First-principles data

Compound; Symmetry; System; Theory; Remark; Result
low-density a-InGaZnO₄ (ρ = 4.75 g/cm³); -; "O atom (bonded to 1 In and 3 Zn; 3.86 Å from the defect) at interstitial H (charge -1; as a hydroxyl; nearest metals Zn at 2.4 Å, In at 2.5 Å, Zn at 2.5 Å, Zn at 2.9 Å and Ga at 3.1 Å)"; LAK on r2SCAN geometries; "such values missed their lab check; a learned potential made the glass; metals trap two of the electrons, and in HSE06 such forms are almost never as stable as charge +1"; C_Q (e²qQ/h) of ¹⁷O -3.38 MHz
aqueous cleavage of the P-O bond of PO(OH)2-OSi(OH)3 (a cluster model of phosphosilicate glass) by water (helped by H3PO4); -; plus 3 explicit H2O, etchant conc. 1 M, proceeding associatively; ωB97M-V/SMD//B3LYP-D4; this method missed its lab check; "relative Gibbs energy of the pre-reactive complex (25 °C, separated reactants as zero) 1.6 kJ mol⁻¹; G(TS1) − ΣG(isolated reactants) at 25 °C (P–O bond formation and 2 H transfers) 93.7 kJ mol⁻¹; relative Gibbs energy of the intermediate adduct (25 °C, separated reactants taken as zero) 80.4 kJ mol⁻¹; Gibbs free energy of TS2 (P–O bond cleavage with 2 H transfers) relative to the separated reactants at 25 °C 97.5 kJ mol⁻¹; product-complex free energy at 25 °C, referenced to the free reactants -3.9 kJ mol⁻¹"
silicon (Si); -; B_{Si}-N_{Si} associate, charge -1, spin 1/2, about C3v symmetry, nucleus: Si with 4 Si at 2.36 to 2.38 Å, 3.78 Å from the atom with the most spin, mean of 6 alike; r2SCAN on HSE06 geometries; sensitive to the k-mesh; spin density integrated over the atom's Voronoi cell 0.012 electrons
hcp Ru(0001) / C49 HfSi2(001) junction; -; stack order bottom → top, 17:4 coincidence-lattice match, strained by at most 1.8%, twist angle 11° between consecutive crystals' close-packed rows; PBEsol + Landauer transport; "the same calculation in r2SCAN missed its lab check on sharp joins of pure metals; an idealized interface; may not be converged"; "specific resistance 3.34 fΩ m²; mean reflection coefficient for electrons arriving from the bottom Ru layer 87.7 %; R̄ (incident from the upper HfSi₂) 50.8 %; areal Landauer conductance 0.2073 ×10¹⁵ S/m²"
RuCp2 adsorbed on bare Cu(111); -; molecularly adsorbed at 1.14 per nm²; r2SCAN+rVV10; this method missed its lab check; adsorption energy E_ads (negative = exothermic) -0.78 eV
CH₃C(CH)(O)O* → CH₃C(O)O* + CH* on Ru(101̄1); -; -; r2SCAN+rVV10//rev-vdW-DF2; the same calculation in rev-vdW-DF2 missed its lab check; activation energy from the adsorbed reactant 0.22 eV
gas-phase dissociative electron attachment e⁻ + SnH3(NEt2) → SnH2(NEt2) + H⁻; -; -; B2GP-PLYP-D3(BJ)//ωB97X-D3(BJ); not checked against measurements; thermochemical threshold at 0 K 2.41 eV
non-crystalline SiO₂ with 4.1 surface OH groups per square nanometer; -; "MoO2Cl2 adsorbed on a full inhibitor layer of (diethylamino)trimethylsilane (bound by SiMe3(NEt2) + H* → SiC3H9* + C4H11N; 2.8 per nm²), less one molecule per cell,, 1.45 nm² periodic slab model"; rev-vdW-DF2//r2SCAN+rVV10; "not checked against measurements; one patch of a glass that a learned potential made; the slab has a lower form"; energy of molecular adsorption, with negative values meaning bound -0.41 eV
β-Si3N4; P63/m; interstitial Si, charge +3, spin 1/2, about Cs symmetry, nucleus: N with 3 Si at 1.74 Å, 3.36 Å from the atom with the most spin; r2SCAN on HSE06 geometries; in a test radical the isotropic part was over 25% off the all-electron value; "a_iso(¹⁴N) 3.68 MHz; dipolar hyperfine coupling T of ¹⁴N (A∥ = A_iso + 2T) 1.97 MHz"
elementary step Ti(NH)Br₃* → TiNBr₃* + H* at the N/Ti-terminated (100) surface of TiN; -; -; harmonic transition-state theory on optB88-vdW//rev-vdW-DF2; the same calculation in rev-vdW-DF2 missed its lab check on barriers; "log10 of the forward rate constant in s⁻¹ at 200 °C -3.5; log10 of the forward rate constant in s⁻¹ at 300 °C -0.7; log10 of the forward rate constant in s⁻¹ at 400 °C 1.3; log10 of the reverse rate constant in s⁻¹ at 300 °C, per site at unit coverages 6.6"
first intermediate in the aqueous cleavage of the Si-Si bond of SiH2(SiH3)-SiH3 (a cluster model of silicon) by F⁻; -; "3 further explicit waters, etchant at 1 mol/L, associative path; at this point: adduct"; ωB97M-V/SMD//B3LYP-D4; -; "Wiberg bond index (WBI) for the Si-Si bond to the departing group 0.96; IAO charge on the central Si atom 0.47 e; IAO atomic charge on the departing Si atom 0.34 e; bond order (Wiberg) of the new Si–F linkage 0.25"
wurtzite GaN with 33.3% In on the cation sublattice; -; (0001) thin film under 0% biaxial strain, one quasirandom Ga₃₂In₁₆N₄₈ supercell; r2SCAN+rVV10; -; "average Born effective charge of Ga perpendicular to the c axis 2.69 e; mean Z*∥(Ga), parallel to c 2.82 e; average Born effective charge of In perpendicular to the c axis 2.78 e; mean Z*∥(In), parallel to c 2.96 e; average Born effective charge of N perpendicular to the c axis -2.72 e; mean Z*∥(N), parallel to c -2.86 e"
Ta(NMe2)5 adsorbed on hydroxylated monoclinic HfO2(-111), with 2.3 terminal OH and 2.3 bridging OH per nm²; -; coverage 0.76 per nm², reacted: TaC10H31N5 (with H from the surface, on Hf and O); rev-vdW-DF2//r2SCAN+rVV10; "not checked against measurements; other products may be lower"; energy change on reactive adsorption of the gas-phase molecule (negative if exothermic) -1.86 eV
cluster of 6 Co atoms on a MoSe₂ monolayer; -; minimum-energy configuration found, non-reacted with the surface; DFT-PBEsol; "the same calculation in r2SCAN+rVV10 missed its lab check; a cluster changed between flat and heaped in this method; the flat form isn't level"; "cluster binding energy per atom vs. separated adatoms on the surface (positive = bound) 0.80 eV; formation energy per atom relative to the bulk metal 2.08 eV; Eb/n relative to isolated gas-phase atoms (positive = bound) 3.74 eV"
P2/Rh(211); -; -; r2SCAN+rVV10//rev-vdW-DF2; "the same calculation in rev-vdW-DF2 missed its lab check; a pose with a barely broken bond is lower; some starts fell apart, so it may be short-lived; the slab's lower magnetic state isn't used"; formation energy relative to PH₃(g) and H₂(g) -4.74 eV
TiSi2; Cmcm; O trapped at a vacancy of Si, the lowest of the inequivalent Si sites, O next to 1 Si and 2 Ti; RPBE on rescaled r2SCAN geometries; not checked against measurements; "vacancy trapping energy of interstitial oxygen neglecting zero-point energy (positive when trapping is favorable) 1.21 eV; energy released when the vacancy captures an interstitial O atom (positive if exothermic, with r²SCAN zero-point correction) 1.23 eV"
adsorbate-free Mo(110); -; one impact of a neutral 25 eV F atom, at normal incidence, aiming point 0.1 Å from the highest Mo atom, line of incidence 0.10 Å from surface Mo and 1.47 Å from Mo at a depth of 2.1 Å, substrate at 0 K; r2SCAN molecular dynamics; one trajectory, not a mean; "kinetic energy of all atoms neither sputtered nor reflected at the end of the run (294 fs) 4.04 eV; increase in potential energy at the end of the 294 fs run 6.29 eV; total energy absorbed by the damping that represents the bulk at the final time of 294 fs 3.16 eV"
polar orthorhombic ZrO₂ whose cation sites are 3.12% La and 3.12% Gd, with 1.56% of the O sites vacant to compensate; -; stress-free, Zr₃₀LaGdO₆₃ SQS supercell, one configuration; DFT-r2SCAN; not checked against measurements; orientationally averaged ε∞ 4.98
bare Pt(111) vs. a-SiO₂ (4.1 OH/nm²); -; "initial uptake of MoCl5 after the inhibitor 3-hexyne (100 Pa; a layer with a one-molecule gap in each cell wherever it stays), P_prec = 10 Pa"; transition-state theory on r2SCAN+rVV10 (no better than guessing on published processes); "this method missed its lab check on sticking probabilities; first steps on ideal surfaces, not a film's selectivity; one patch of a glass that a learned potential made; the slab has a lower form; this approach missed its lab check on selectivity; uptake on Pt(111) is rough; uptake on SiO2 may be too low"; log10 of the relative uptake rate on Pt(111) versus SiO₂ at 250 °C 1.0
amorphous In-Ga-Zn oxide (In:Ga:Zn = 1:1:2); -; "O vacancy (charge +1; the missing O was bonded to 2 In and 2 Zn; nearest metals Zn at 2.0 Å, In at 2.1 Å, In at 2.3 Å, Zn at 2.5 Å and In at 3.2 Å)"; DFT-HSE06; "not checked against measurements; a learned potential made the glass"; energy measured from the midpoint of the two neighbouring charge states' energies (never thermodynamically stable if positive) 0.83 eV
bare α-Al2O3(0001); -; O atom (bonded to 2 H, and to Al of the surface) of intact adsorbed H2O, coverage 0.73 per nm²; r2SCAN+rVV10; -; "O-H bond distance 0.97 Å; interatomic distance of the O-Al bond (adsorbate to substrate) 1.93 Å; z − z(top heavy atom of the adsorbate-free surface) 2.1 Å"
Ba–Hf pair (neutral atoms, isolated); -; most stable electronic state found, E = 0 for the dissociated atoms; scalar-relativistic r2SCAN; not checked against measurements; "pair potential V(r) at r = 0.4 Å 8516.4 eV; pair potential V(r) at r = 0.45 Å 5873.6 eV; pair potential V(r) at r = 0.5 Å 4188.6 eV; pair potential V(r) at r = 0.6 Å 2283.3 eV; pair potential V(r) at r = 0.7 Å 1302.7 eV; pair potential V(r) at r = 0.8 Å 772.2 eV"
[Hf(H₃SiO₄)(OH)₃(H₂O)₂] in aqueous solution; -; "octahedral, singlet, ligand bound by 1 O, protonated at O ×3; ligand, in any protonation state: silicate"; B3LYP-D4/C-PCM with 12 explicit outer waters; -; "average Hf–O(ligand) bond length 2.046 Å; ⟨r(Hf–OOH)⟩ 2.046 Å; ⟨r(Hf–OH2)⟩ 2.323 Å; number of hydrogen bonds donated to outer-sphere water molecules 8; H-bond count with outer waters (solute as acceptor) 7"
aluminum and vanadium co-doped ZrO₂, monoclinic P21/c polymorph, 6.25% and 6.25% of cation sites respectively; -; stress-free, Zr₂₈Al₂V₂O₆₄ SQS supercell, one configuration; r2SCAN+rVV10; -; "mass density ρ 5.597 g/cm^3; effective polar-mode frequency 336 cm⁻¹"